Simulation summary

Task: estimate the r²SCAN+rVV10 result for Tl2CuVSe4 (C2).
Answer: shear modulus 9 GPa and Young's modulus 25 GPa

Task: estimate the r²SCANh result for PbCu15Zn8GaSn7S32 (P1).
Answer: density 4.66 g/cm³ and energy above competing phases 27 meV/atom

Task: estimate the r2SCAN result for ScTa2N3 (P6_3/mmc).
Answer: magnetic moment 0.00 μB/atom

Task: estimate the r²SCAN+rVV10 result for Zr5InB8Bi (P3m1).
Answer: magnetic moment 0.00 μB/atom

Task: estimate the r²SCAN+rVV10 result for CaInN (Cmcm).
Answer: formation energy -0.80 eV/atom

Task: estimate the r2SCAN result for CuZn2AlTe4 (I-42m).
Answer: electronic permittivity by r2SCAN 8.22

Task: estimate the HSE06 result for Gd12Al17Si3O45N3 (P1).
Answer: calculated least direct gap 4.69 eV and calculated band gap with spin-orbit coupling 4.65 eV

Q: What does r2SCAN give for Zr2Be2I (P6_3/mmc)?
A: The volume is 18.1 Å³/atom.

Task: estimate the r2SCAN result for Y10Ir3Pd27 (I4/m).
Answer: volume 17.1 Å³/atom

Q: What does r2SCAN give for ScGaGe2 (Cmcm)?
A: The density is 5.82 g/cm³, the cohesive energy is 4.06 eV/atom and the states at Fermi level is 0.395 per eV per atom.

Task: estimate the r2SCAN result for ordered Co3Ge0.5Si0.5 (P-6m2).
Answer: formation energy -0.03 eV/atom

Task: estimate the r2SCAN result for Dy3Rh4Ge13 (Pm-3n).
Answer: density 8.53 g/cm³, energy above competing phases 73 meV/atom and states at Fermi level 0.27 per eV per atom

Q: What does r2SCAN give for Na2As7Te12 (C2/m)?
A: The formation energy is -0.10 eV/atom.

Task: estimate the r2SCAN result for monoclinic ScOF.
Answer: magnetic moment 0.00 μB/atom

Q: What does r²SCAN+U give for KNiPO4 (Pna2_1)?
A: The formation energy is -2.20 eV/atom.

Q: What does r2SCAN give for Cu3Sb (I-43d)?
A: The formation energy is 0.09 eV/atom.
When Cu3Sb (phase not stated) is measured, the formation enthalpy is -2.5 kcal/mol (298 K).

Task: estimate the r2SCAN result for Hf12N13 (P31m).
Answer: magnetic moment 0.00 μB/atom

Q: What does r²SCAN+rVV10 give for Lu3BiS6 (C2/m)?
A: The shear modulus is 20 GPa and the Young's modulus is 50 GPa.

Task: estimate the HSE06 result for LiBiZn7Sn3O16 (P2).
Answer: calculated band gap 2.50 eV

Task: estimate the r²SCAN+rVV10 result for CuNb3F18 (R-3) (remark: the magnetic order is undecided).
Answer: magnetic moment 0.09 μB/atom

Q: What does r²SCAN+rVV10 give for Li4BeAl6SiO8N4 (Pmn21)?
A: The magnetic moment is 0.00 μB/atom.

Q: What does r2SCAN give for a (001)-oriented surface of Zn3AsTe2 (Cc)?
A: The surface energy is 0.20 J/m2.

Q: What does r²SCAN+rVV10 give for a (131)-oriented surface of Rb7Ce3EuGdS12 (P2)?
A: The surface energy is 0.45 J/m2.

Q: What does r2SCAN give for Ca3(PO4)2 (P-1)?
A: The density is 3.05 g/cm³, the energy above competing phases is 18 meV/atom and the cohesive energy is 5.87 eV/atom.
Experimentally, Ca3(PO4)2 (phase not stated) has a cohesive energy of 7278 kJ/mol, or 5.8024 eV per atom (298 K, enthalpy of atomisation at 298.15 K). Experimentally, Ca3(PO4)2 (whitlockite, R3c) has a density of 3.14 g/cm³ (298 K).

Q: What does r²SCAN+rVV10, against HSE06's band edges give for interstitial H in Ga2SbP (I-42d)?
A: The defect's donor level, below the conduction-band bottom is 0.96 eV, the defect's acceptor level, above the valence-band top is 0.66 eV, the defect's deepest level, from the nearer band edge is 0.66 eV and the formation energy of interstitial H⁺ at the valence-band top is 1.43 eV.

Q: What does r2SCAN give for BaSr2Mn2O6(SeO3) (P2_1)?
A: The magnetic moment is 0.00 μB/atom.

Task: estimate the HSE06 result for Tb4O4(O2)Cl2 (R-3m).
Answer: density 6.31 g/cm³ and energy above competing phases 63 meV/atom

Task: estimate the PBEsol result for V3Ni2Si (Fd-3m).
Answer: calculated band gap 0.00 eV

Task: estimate the r2SCAN result for a (10-1)-oriented surface of AgFe2F7 (P-1).
Answer: length of the adsorbed CO's bond 1.123 Å

Task: estimate the r2SCAN result for a (311)-oriented surface of Al4GeO8 (F-43m).
Answer: surface energy 0.69 J/m2

Q: What does r2SCAN give for LaBi2O4Cl (P4/mmm)?
A: The bulk modulus is 70 GPa.

Q: What does r2SCAN give for Ru2W3O12 (Cmm2)?
A: The magnetic moment is 0.00 μB/atom.